First-principles data

- tetragonal Mn₂ZnGe (space group P4/mmm, tetragonal): r²SCAN formation energy -0.13 eV/atom
- tetragonal RaNb₅O₈ (space group P4/m, tetragonal): r²SCAN formation energy -2.70 eV/atom
- RaMnO2 (space group P3121): r2SCAN+U formation energy -2.37 eV/atom
- rhombohedral LaZr₂Ni₉ (space group R3̄m, rhombohedral): r²SCAN formation energy -0.34 eV/atom